Calculated properties

Within HSE06, a (110) film of HfPt2Au (about 12 Å thick, with Cu for the outermost Au) is found to have a density of states within about 0.2 eV of the Fermi level of 0.288 states/eV per atom.